Calculations on bond cleavage in CH₃OH* yielding CH₂OH* and H* on the (0001) facet of Ru after preadsorption of 1.9 C5H4Et per nm² (supercell area of 1.59 nm²) with rev-vdW-DF2 (remark: this method missed its lab check on clean surfaces' barriers; it binds differently on the clean surface; the clean surface's cell may differ in width) yield an energy of the transition state less that on the clean surface, both relative to the gas of 0.28 eV.
Calculations on breakdown of Mo(CO)₂* into Mo(CO)* and CO* on an Mo(321) surface carrying a preadsorbed N layer of 10.8 atoms per nm² (supercell area of 1.11 nm²) with RPBE//rev-vdW-DF2 (remark: the layer has a lower arrangement that the search missed; the surface itself rearranges; the layer rearranges into a higher form than its reference, and a lower one may exist; the search may have missed a lower arrangement of the layer; only an estimate, as no saddle converged) yield an energy of the transition state less that on the clean surface, both relative to the gas of 1.14 eV.